DFT results

Compound & System & Method & Remark & ¹⁷O quadrupole coupling constant (C_Q) [MHz] \\
\hline
low-density non-crystalline InGaZnO$_{4}$ (mass density 4.75 g/cm³) & O atom (bonded to 3 In and 1 Zn; 3.89 Å from the defect) at an O vacancy holding one H (charge -1; as H on metal; the missing O was bonded to 1 In, 1 Ga and 2 Zn; nearest metals Zn at 1.7 Å, Ga at 2.0 Å, Zn at 2.3 Å, In at 2.5 Å and Zn at 3.2 Å) & LAK on r2SCAN geometries & such values missed their lab check; a learned potential made the glass; it may ionize in a larger cell; metals trap two of the electrons, and in HSE06 such forms are almost never as stable as charge +1 & 3.65 \\